SevenNet-0 (machine-learned potential) gives K2TiTeO6 (Fm-3m, no. 225) a bulk modulus B of 144 GPa.

SevenNet-0+D3(BJ) (machine-learned potential) gives potassium gallium germanide (KGaGe) (P63/mmc, no. 194) a bulk modulus B of 27 GPa.

PET-OMat-S (machine-learned potential) predicts that Y6Pt3AlGa2 (C2) has a bulk modulus B of 78 GPa.

PET-MAD-S 1.6 (machine-learned potential) gives Ba2CaScSb2 (P-4m2) a bulk modulus B of 36 GPa.

PBEsol predicts that In2LuAlSe6 (R3) has a bulk modulus B of 68 GPa.

PBEsol predicts that Ti2HfNbRu4 (P4/mmm) has a bulk modulus B of 232 GPa.

PBEsol predicts that Ti4CuAgAl6 (C2/m) has a bulk modulus B of 121 GPa.

PBEsol gives Mn8BC3 (P422, no. 89) a bulk modulus B of 358 GPa.